Computed values

α-cristobalite SiO₂(101) surface with 4.9 single silanol groups per nm², band of the bend of OH bonded to Si (the higher in wavenumber of 2 such; one mode per cell) at the reacting site after the step O-HfI3* + NH3 → O-HfI2(NH2)* + HI (earlier: HfI4 binds at O-H and loses I as HI), 1.6 nm² cell / GGA-PBEsol (remark: not checked against measurements; another conformer than in r2SCAN+rVV10; the product may have lower forms; rough, from few k-points) / IR intensity per cell summed over both in-plane directions: 36 km/mol